Fe diffusing by the vacancy mechanism in Ni2Al3 (No. 164) (substituting for Ni, as a complex with a vacant Ni site) was studied in DFT (r2SCAN), where its m_Fe at the TS equals 1.52 μ_B, its V_rel (saddle point) equals 3.3 Å^3, its shortest Fe-Al interatomic distance at the saddle point equals 2.40 Å and its shortest Fe-Ni interatomic distance at the saddle point equals 2.72 Å.
Fe hopping between interstitial positions in molybdenum mononitride (MoN) (No. 62) (a > c > b) was studied in RPBE on r2SCAN geometries, where its m_Fe at the TS equals 0.7 μ_B.